DFT results

Li5Al4 (space group P-3m1, no. 164) | SevenNet-0 (machine-learned potential) | elastic constant C44 14.41 GPa
elemental silicon (Si) (space group Pm-3m, no. 221) | PBEsol | density of states within about 0.4 eV of the Fermi level 0.468 states/eV per atom
In2GaAlSb3As (space group Cm, no. 8) | HSE03 (remark: doubtful: it includes the strain energy of another functional's geometry) | energy of mixing from In2GaAlSb4 and In2GaAlAs4 in the Cm structure 3.622 meV/atom
copper monoxide (CuO) (space group P4_2/mmc, no. 131), (101) surface plane, thickness t = 5.1 Å | PBE | work function 5.6 eV [experimental value: CuO (C2/c): work function = 5.34 eV (photoelectric threshold of semiconductor, surface possibly not fully clean)]
BeZnO2 (space group P3m1, no. 156), (11-20) surface plane, thickness t = 8.9 Å | LDA | ionization potential 6.2 eV
MgSn3O4 (space group Cm, no. 8), two-dimensional structure, 1L nanosheet | PBE+D3 (remark: doubtful) | electron affinity 3.0 eV
SnSi2 (space group Imm2, no. 44), (010) surface plane, 18.6 Å thick hydrogen-passivated film | HSE06@PBE | electron affinity 3.7 eV
Li2AuAgCd4 (space group R3m) | TPSS | density of states within about 0.4 eV of the Fermi level 0.308 states/eV per atom
In2GaAlN4 (space group I-4, no. 82) | HSE06+D4 | computed widest gap near the Fermi level 1.923 eV | computed gap between filled and empty levels 1.923 eV
Mo2GeSi3 (space group Amm2, no. 38), (010) surface plane, thickness t = 9.1 Å | PBEsol | work function 4.3 eV
Na4ClF3 (space group Pm-3m, no. 221) | MACE-MPA-0 (machine-learned potential) | bulk modulus 35 GPa
RuCuAl4 (space group I422, no. 97), nickel-on-copper substitution (Ni_Cu), substituted fraction x = 1/4 | PBEsol | lattice constant a 5.915 Å | lattice constant c 5.175 Å | mean distance from the doped site to its 10 nearest neighbours 2.500 Å | change in volume per atom 0.159 %